Computed values

With r2SCAN+rVV10, we obtain for MgPdInSb3 (space group Cm) a V/N of 26 Å3/atom.
With r2SCAN+rVV10, we obtain for RhZnLa2Se6 (space group P21/c, no. 14) a net magnetization of 0.0 μB/atom.
Calculations on TiO2-OI (space group Pbca) with r2SCAN meta-GGA yield a formation energy from the elements of -3.3 eV per atom. In experiments on it, the formation enthalpy is -941.8 kJ/mol (brookite, 298 K).
With r2SCAN meta-GGA, we obtain for Nb3Ge5 (space group C2/c) a formation energy from the elements of -0.3 eV per atom.
Calculations on Al3MgO (space group P21/m, no. 11) with r2SCAN meta-GGA yield a density of 2.57 g/cm^3, an energy relative to competing phases of 278 meV/atom, an energy of cohesion of 3.98 eV per atom and an electronic density of states at the Fermi level N(EF) of 0.24 per eV per atom.
Calculations on Zr2AlNi2N5 (space group Pm, no. 6) with r2SCAN meta-GGA (remark: the magnetic order is undecided) yield a net magnetization of 0.1 μB/atom.
Calculations on the (301) surface of La3Mg4Sb5O21 (space group C2) with r2SCAN meta-GGA (remark: may be polar) yield a γ_surf of 1.4 J/m2.
With r2SCAN meta-GGA, we obtain for Zr2Be3O7(101) surface (space group P-421m, no. 113) a γ_surf of 1.3 J/m2.
With DFT (PBEsol), we obtain for InPd(210) surface (space group P213, no. 198) a work function φ of 4.4 eV.
Calculations on Li7NaI8(100) surface (space group Fm-3m, no. 225) with r2SCAN meta-GGA yield a γ_surf of 0.1 J/m2.
Calculations on WTaNaO6 (space group Pnma, no. 62) with r2SCANh yield a net magnetization of 0.0 μB/atom.
Calculations on MgBeH4 (space group Pnma) with r2SCAN meta-GGA yield a density of 1.15 g/cm^3, an energy relative to competing phases of -1 meV/atom and an energy of cohesion of 2.65 eV per atom.
Calculations on ZnBiLaO4 (space group P21/c, no. 14) with the learned potential PET-MAD, at its own relaxed structure and not DFT's yield a V0 (MLIP-relaxed structure) of 14.72 Å3/atom, a formation energy from a machine learning potential at its own optimized geometries of -2.224 eV per atom and a ΔE_MLIP vs. competing phases (all phases MLIP-relaxed) of 69 meV/atom.
With r2SCAN+U, we obtain for NiCuLa2O5 (space group P2/c, no. 13) a formation energy from the elements of -2.5 eV per atom.
Calculations on AuCu2V (space group Pbcm, no. 57) with r2SCAN meta-GGA yield a V/N of 14 Å3/atom.
Calculations on Mn4O7S (space group P1, no. 1) with r2SCAN+U yield a rigidity modulus of 11 GPa and a Young's modulus E of 30 GPa.
With r2SCAN+rVV10, we obtain for LaPtPO (space group P63/mmc) a net magnetization of 0.0 μB/atom.
Calculations on BeBH4 (space group C2/m, no. 12) with r2SCAN meta-GGA yield a net magnetization of 0.0 μB/atom.
Calculations on GaSmRbH7 (space group P-1, no. 2) with r2SCAN meta-GGA yield a V/N of 13 Å3/atom.
With r2SCAN meta-GGA, we obtain for Ga6Se (space group P-1) (no spin) a V/N of 20 Å3/atom.
With r2SCAN meta-GGA, we obtain for NiMnSi (space group Pnma, no. 62) a rigidity modulus of 89 GPa and a Young's modulus E of 224 GPa.
Calculations on MnSb2Se5 (space group P63/mmc, no. 194) with r2SCAN+rVV10 yield a formation energy from the elements of -0.3 eV per atom.
With r2SCAN meta-GGA, we obtain for TiZr2O6(310) surface (space group C2/c, no. 15) a γ_surf of 0.9 J/m2.
With G₀W₀@HSE06, we obtain for MgCs9As8Cl7 (space group P-42m, no. 111) (start: HSE06) a lowest direct QP gap from one-shot GW starting from HSE06 of 2.88 eV and a difference between the lowest direct and fundamental band gaps (E_dir − Eg) from G₀W₀ on top of HSE06 of 0.01 eV.